When In3Sb2As [I-4m2] is calculated with AM05, the ΔH<sub>f</sub> is -0.12 eV atom⁻¹.

When C<sub>26</sub>H<sub>16</sub>Te<sub>2</sub> [P2/c] is calculated with r2SCAN+D4, the atomic volume is 11.5 Å³ per atom.